Ba$_{2}$SrAs$_{2}$ (space group P$\bar{3}$m1), +1.5% biaxial strain in the (0001) plane; HSE; average volume per atom 37.1 Å3/atom
BiSb$_{5}$O$_{8}$S (space group P1); optPBE-vdW; average volume per atom 18.4 Å3/atom